We ran r²SCAN+SOC on Y3GaSi3 in #44 and found that its N(E) within ~0.4 eV of E_F is 0.424 states/eV per atom.
When PbTi3O7 in #11 is calculated with HSE12s, the calculated width of the largest electronic gap close to E_F is 3.463 eV and the calculated highest occupied to lowest unoccupied eigenvalue gap is 3.463 eV.